Be3CoO4 in No. 38 | HSEsol (remark: not the ground state) | largest atomic spin magnetic moment 2.450 Bohr magnetons
LiMgPtSn in F-43m | PET-OMat-S (machine-learned potential) | bulk modulus B0 84 GPa
Ba2ScTaO6 in No. 25, +1.5% uniaxial strain along [100] | DFT (PBEsol) | strain energy per atom 2.530 meV/atom | σ (uniaxial, tension positive) 4.083 GPa
Co3PtNiSi5 in No. 99 | PET-OMat-S (machine-learned potential) | minimum optical phonon frequency ω_min at the Γ point (imaginary modes negative) -58.57 cm-1
Cd2HfSnO6 in I4mm, at 6 GPa | DFT (PBEsol) | average volume per atom 13 Å3/atom
Ta2NbN3 in P-6 | DFT (PBEsol) | minimum optical phonon frequency ω_min at the Γ point (imaginary modes negative) 149.6 cm-1
V2WMo2C5 in No. 166 | rev-vdW-DF2 | theoretical electronic band gap 0.0 eV
TiAl in No. 166 | DFT-LDA | mean density of states in a window of roughly ±0.2 eV centred on EF 1.055 states/eV per atom | mean Fermi speed 3.003 10⁵ m/s | ΔE (vs. P-6m2 phase) 61.01 meV/atom